DFT results

compound & method & remark & Δ_rE for separately adsorbed species [eV] \\
\hline
Al(N(CH3)2)3* + RuCl2(CO)3* → Al(N(CH3)2)3Cl* + RuCl(CO)3* on the Al/Ru-terminated RuAl(110) surface & r²SCAN+rVV10//rev-vdW-DF2 & this method puts whole depositions too far uphill; the slab's lower magnetic state isn't used & -0.52 \\